First-principles data

formula  symmetry  system  functional  remark  result
ZnO (zinc oxide)  No. 186  Cu on Zn's site at the prismatic stacking fault on (11-20), R = 1/2[11̄01], q = -1  r²SCAN  the charge may not stay on the guest  net atomic charge of Cu from Bader analysis, site nearest the fault plane 0.69 e; nearest-neighbor distance of Cu on the site nearest the fault plane 1.888 Å; Q_Bader(Cu), far from the fault 0.84 e; Cu nearest-neighbour distance far from the fault plane 2.005 Å
bare (100)-oriented copper surface  -  surface Cu atom (bonded to 8 Cu, and to Si of the adsorbate; level with the adsorbate-free surface's top heavy atom) beside reacted SiH4 (split into SiH2 (on Cu) and 2 × H (on Cu)), adsorbed at a surface density of 0.99 × 10¹⁴ per cm²  r2SCAN on r2SCAN+rVV10 geometries  other products may be lower  Cu Bader charge (ground state) -0.04 e; Bader atomic charge q(Cu) in the core-hole final state, hole charge counted 0.44 e
single Cu atom on Se-deficient freestanding monolayer 1T-PtSe₂, one Se atom removed from the top surface  -  as adsorbed, incident from above  r2SCAN+rVV10  -  Bader charge on the Cu atom 0.39 e; Hirshfeld-partitioned spin magnetization on Cu 0.14 μ_B; total magnetisation 1 μ_B; shortest Cu-Pt distance 2.45 Å
Ta  P42/mnm  Cu on Ta's site, the lowest of the inequivalent sites  r²SCAN  -  Bader charge on Cu -0.96 e; Cu magnetic moment 0.0 μ_B; relaxation volume ΔV_rel -7.7 Å³; minimum Cu-Ta distance 2.65 Å
an extra Cu atom in amorphous W39Si23N38  -  relaxed from the largest voids, mean over sites  r²SCAN  a learned potential made the glass  electrons lost by Cu at its resting site (Bader analysis) 0.28 e; V_Bader(Cu) at the energy minimum 13.1 Å³; local magnetic moment of Cu in the relaxed position 0.0 μ_B; distance from Cu to its nearest neighbor at rest 2.02 Å
an extra Cu atom in amorphous Ta3N5  -  charge +1, mean over cells  r²SCAN  a learned potential made the glass  atoms-in-molecules charge of Cu at the migration TS 0.61 e; total magnetic moment at the transition state of migration 0 μ_B; minimum Cu–neighbour separation at the saddle point of the migration path 1.93 Å; glass strain energy at the top of the migration barrier 1.54 eV
SiC  P63mc  interstitial Cu at the quadruple Shockley stacking fault (4,4) on (0001), 4H polytype, Zhdanov numbers counted towards the Si face, charge +1  r2SCAN (VASP)  -  Bader charge of Cu at the lowest-energy site in or adjacent to the fault 0.3 e; minimum Cu–C separation for the most stable site at or adjacent to the fault 1.966 Å; Q_Bader(Cu), far from the fault 0.3 e; distance from Cu to its nearest C neighbor in the bulk-like region far from the fault 1.963 Å
NiAl  Pm-3m  Cu on Ni's site at the antiphase boundary on (112), with a shift of 1/2[11-1]  r²SCAN  -  net atomic charge of Cu from Bader analysis, site nearest the fault plane -0.98 e; nearest-neighbor distance of Cu on the site nearest the fault plane 2.49 Å; Q_Bader(Cu), far from the fault -1.46 e; Cu nearest-neighbour distance far from the fault plane 2.507 Å; relaxation volume Ω_rel in the bulk-like region distant from the fault 2.0 Å³
an extra Cu atom in amorphous Zn2SiO4  -  charge +1, mean over cells  r²SCAN  a learned potential made the glass  atoms-in-molecules charge of Cu in the pre-migration state 0.69 e; M_tot at the migration IS 0 μ_B; closest-atom distance from Cu at the starting site for migration 1.86 Å; deformation energy of the glass, initial site of the hop 1.10 eV
single interstitial Cu atom in a-ZnSnO₃  -  q = +1 e, averaged over the simulation cells  r²SCAN  a learned potential made the glass  atoms-in-molecules charge of Cu in the pre-migration state 0.73 e; M_tot at the migration IS 0 μ_B; closest-atom distance from Cu at the starting site for migration 1.83 Å; deformation energy of the glass, initial site of the hop 1.62 eV
single interstitial Cu atom in a-ZrB₂  -  atom relaxed after insertion at the largest voids, unweighted mean over sites  r²SCAN  a learned potential made the glass  electrons lost by Cu at its resting site (Bader analysis) -0.41 e; V_Bader(Cu) at the energy minimum 13.0 Å³; local magnetic moment of Cu in the relaxed position 0.0 μ_B; distance from Cu to its nearest neighbor at rest 2.03 Å
single interstitial Cu atom in a-Hf₂Si₂O₅N₂  -  q = +1 e, averaged over the simulation cells  r²SCAN  a learned potential made the glass  atoms-in-molecules charge of Cu at the migration TS 0.66 e; total magnetic moment at the transition state of migration 0 μ_B; minimum Cu–neighbour separation at the saddle point of the migration path 1.84 Å; glass strain energy at the top of the migration barrier 0.89 eV
isolated Cu atom dissolved in low-density a-SiO₂  -  q = 0 e, averaged over the simulation cells  r²SCAN  the glass is a bond-switching model  atoms-in-molecules charge of Cu in the pre-migration state 0.42 e; M_tot at the migration IS 1 μ_B; closest-atom distance from Cu at the starting site for migration 1.93 Å; deformation energy of the glass, initial site of the hop 3.21 eV
single interstitial Cu atom in a-Ge₂As₃Se₅  -  q = +1 e, averaged over the simulation cells  r²SCAN  a learned potential made the glass; the guest binds to a flaw of the glass in some cells  atoms-in-molecules charge of Cu in the pre-migration state 0.40 e; M_tot at the migration IS 0 μ_B; closest-atom distance from Cu at the starting site for migration 2.35 Å; deformation energy of the glass, initial site of the hop 0.26 eV
CdTe (cadmium telluride)  No. 216  Cu on Cd's site at the intrinsic stacking fault on (111), net charge -1 e  r²SCAN  -  net atomic charge of Cu from Bader analysis, site nearest the fault plane 0.25 e; nearest-neighbor distance of Cu on the site nearest the fault plane 2.614 Å; Q_Bader(Cu), far from the fault 0.25 e; Cu nearest-neighbour distance far from the fault plane 2.61 Å
single interstitial Cu atom in a-Ti₄₂Si₈N₅₀  -  atom relaxed after insertion at the largest voids, unweighted mean over sites  r²SCAN  a learned potential made the glass  electrons lost by Cu at its resting site (Bader analysis) 0.26 e; V_Bader(Cu) at the energy minimum 13.7 Å³; local magnetic moment of Cu in the relaxed position 0.0 μ_B; distance from Cu to its nearest neighbor at rest 1.95 Å
one Cu atom on free-standing monolayer 1H-TaS2 with one S vacancy in the upper face  -  where it lands from above  rev-vdW-DF2  -  Bader charge on the Cu atom -0.13 e; Hirshfeld-partitioned spin magnetization on Cu 0.00 μ_B; total magnetisation 0 μ_B; shortest Cu-Ta distance 2.68 Å
WC  P-6m2  Cu migration by the vacancy mechanism, on C's site, paired with a vacancy of C  r²SCAN  -  Q_Bader(Cu), lowest-energy state -0.57 e; local magnetic moment on Cu in the most stable configuration 0.0 μ_B; relaxation volume in the lowest-energy state 8.4 Å³; d_min(Cu-W) in the lowest-energy configuration 2.30 Å; d_min(Cu-C) in the lowest-energy configuration 2.84 Å
single interstitial Cu atom in a-Si₄O₅N₂  -  in the -1 charge state, mean over the most stable site of each cell  r²SCAN  a learned potential made the glass  Bader charge on the Cu atom 0.32 e; total magnetisation 0 μ_B
an extra Cu atom in organosilicate glass (SiCOH) with CH2 as a quarter of its bridges  -  charge +1, mean over cells  r²SCAN  the glass is a bond-switching model  atoms-in-molecules charge of Cu in the pre-migration state 0.72 e; M_tot at the migration IS 0 μ_B; closest-atom distance from Cu at the starting site for migration 1.90 Å; deformation energy of the glass, initial site of the hop 0.55 eV
single interstitial Cu atom in a-La₂O₃  -  in the -1 charge state, mean over the most stable site of each cell  r²SCAN  a learned potential made the glass  Bader charge on the Cu atom -0.50 e; total magnetisation 0 μ_B
Cu on Ni's site in amorphous Ni50Ta50  -  mean over sites  r²SCAN  a learned potential made the glass  Bader charge on the Cu atom -0.61 e; Bader volume of Cu 12.9 Å³; μ(Cu) 0.0 μ_B; distance from Cu to its nearest neighbor 2.37 Å
single interstitial Cu atom in a-As₂Se₃  -  in the +1 charge state, mean over the most stable site of each cell  r²SCAN  a learned potential made the glass; the guest binds to a flaw of the glass in some cells  Bader charge on the Cu atom 0.42 e; total magnetisation 0 μ_B
Ti₃SiC₂ (titanium silicon carbide)  No. 194  vacancy-assisted copper migration, on the Si sublattice, in a pair with one Si vacancy  r²SCAN  -  QB(Cu, TS) from Bader charge analysis -0.84 e; transition-state copper magnetic moment 0.0 μ_B; V_rel (saddle point) 3.9 Å³; minimum Cu-Ti distance at the transition state 2.69 Å; minimum Cu-Si distance at the transition state 2.74 Å